Computed values

Task: estimate the HSE06+D3 result for N3Cl (chlorine azide) (space group No. 36) (at 2 GPa).
Answer: electron effective mass 1.26 m_e

Q: What does PBEsol give for InGa2Al3Sb6 (space group No. 146) (remark: without LO-TO splitting)?
A: The highest zone-center phonon is 311 cm-1.

Q: What does r2SCAN0 give for LiCN (lithium cyanide) (space group No. 62) (+1.2% shear strain between [001] and [010])?
A: The computed smallest direct gap is 8.449 eV.

Q: What does r2SCAN give for NaLi2MoO4 (space group I-42m) (on the lattice of NaLi2CrO4)?
A: The density of states within about 0.2 eV of the Fermi level is 0.174 states/eV per atom, the spin polarisation near the Fermi level is 99.99 % and the largest spin moment on one atom is 0.777 μB.

Q: What does PBEsol give for Mn2AlSi (space group I4/mmm) (spins ferromagnetic)?
A: The volume is 11.9 Å³/atom.

Q: What does r2SCAN-L give for TiFe3In2 (space group P4/mmm) (remark: doubtful)?
A: The magnetic moment is 0.79 μB/atom.

Task: estimate the LDA result for ZrPtS3Se (space group No. 8) (on the lattice of ZrSnS3Se).
Answer: computed band gap 0.32 eV

Task: estimate the PBEsol result for Mn5Co3PtNi (space group No. 99).
Answer: density 9.787 g/cm³, mean distance to the nearest neighbour 2.476 Å, lattice constant a 2.878 Å, lattice constant c 14.45 Å and mean distance from the Mn site to its first shell of neighbours 2.628 Å

Task: estimate the SevenNet-l3i5+D3(BJ) (machine-learned potential) result for Hg4STe3 (space group P-43m) (-0.75% biaxial strain in the (001) plane).
Answer: volume 32.7 Å³/atom

Q: What does HSE12s give for Ru7Ni (space group No. 10) (on the lattice of Fe7Ni)?
A: The computed band gap is 0.00 eV.

Task: estimate the MS-PBEl result for SrAu3Al2 (space group No. 191).
Answer: volume 20.3 Å³/atom

Q: What does PBEsol give for GeSiO4 (space group Pmmm)?
A: The formation energy is -2.27 eV/atom.

Task: estimate the r2SCAN+rVV10 result for Mg2Sn3ZnO6 (space group No. 6).
Answer: median energy of the optical transitions 5.304 eV

Q: What does WC give for Zr2Pt3Pd3 (space group No. 47)?
A: The density of states within about 0.2 eV of the Fermi level is 0.192 states/eV per atom.

Q: What does HSE06 give for Mg2NiPdO6 (space group No. 146)?
A: The lattice constant a is 4.993 Å, the lattice constant c is 13.64 Å, the density is 5.241 g/cm³ and the mean distance to the nearest neighbour is 1.903 Å.

Q: What does HSE06 give for AgAuNiBi (space group No. 156)?
A: The lowest optical phonon at the zone centre (negative if imaginary) is 32.10 cm⁻¹.

Task: estimate the r2SCAN result for Zr2IrNiGe4 (space group No. 6).
Answer: shortest distance from Ni to its first shell of neighbours 2.417 Å and longest distance from Ni to its first shell of neighbours 2.467 Å

Q: What does PET-OMat-S (machine-learned potential) give for MgPbSSe (space group No. 160)?
A: The bulk modulus is 56 GPa.

Q: What does MEAM (force field) give for Mn3Fe2Co (space group No. 8)?
A: The lowest optical phonon at the zone centre (negative if imaginary) is 88.68 cm⁻¹.

Task: estimate the r2SCAN result for Hf2OCl5 (space group No. 139) (-2% biaxial strain in the (001) plane).
Answer: lattice constant a 6.859 Å, lattice constant c 8.980 Å, density 4.325 g/cm³, mean distance to the nearest neighbour 2.266 Å, shortest distance from O to its first shell of neighbours 1.930 Å and longest distance from O to its first shell of neighbours 1.930 Å

Task: estimate the HSE12s result for ScPd (space group No. 65).
Answer: density of states within about 0.4 eV of the Fermi level 0.504 states/eV per atom

Q: What does PBEsol give for ThCr2Si2-type NpCo2Si2 (remark: not the ground state)?
A: The bulk modulus is 167 GPa.

Task: estimate the r2SCAN result for Pd9InSn2 (space group No. 123).
Answer: density 11.27 g/cm³, mean distance to the nearest neighbour 2.819 Å, lattice constant a 4.005 Å, lattice constant c 12.03 Å and mean distance from the In site to its 12 nearest neighbours 2.841 Å

Q: What does TASK give for UAs2 (uranium diarsenide) (space group No. 129)?
A: The magnetic moment is 0.56 μB/atom.

Task: estimate the PBEsol+DMFT result for Hf2CrNi (space group No. 123).
Answer: largest lasting moment of a d shell in the paramagnet 1.227 μB, largest instantaneous moment of a d shell 2.299 μB and mass enhancement of the quasiparticles 1.838

Q: What does HSE06 give for Rb2CoF6 (space group No. 225) (-3.6% uniaxial strain along [001])?
A: The magnetic moment is 0.11 μB/atom.

Q: What does r2SCAN give for SrPbMgH6 (space group No. 156)?
A: The formation energy is -0.15 eV/atom.

Q: What does r2SCAN give for IrAgCu2Al4 (space group P3m1)?
A: The volume is 14.9 Å³/atom.

Task: estimate the TM result for SbSe (space group No. 44) (-4.5% biaxial strain in the (010) plane, other dimensions held).
Answer: density of states within about 0.2 eV of the Fermi level 0.121 states/eV per atom

Task: estimate the PBEsol result for CuCrCl3Br (space group No. 1) (remark: not the ground state).
Answer: largest spin moment on one atom 2.661 μB

Q: What does PBEsol+DMFT give for Zr3Ru3GeSi2 (space group No. 189)?
A: The largest lasting moment of a d shell in the paramagnet is 0.124 μB, the largest instantaneous moment of a d shell is 1.489 μB and the mass enhancement of the quasiparticles is 1.086.

Task: estimate the MVS result for Ba2HFBr2 (space group No. 115).
Answer: electron effective mass 0.57 m_e